First-principles data

| Formula | Space group | Functional | Result |
|---|---|---|---|
| CaBr₂Cl₄ | P2/m, monoclinic | r²SCAN | volume 30.0 Å³/atom |
| NbBa₃As₃Se | Pnma, orthorhombic | r2SCAN+rVV10 | calculated Kane energy of the transition across the least direct gap 0.00 eV |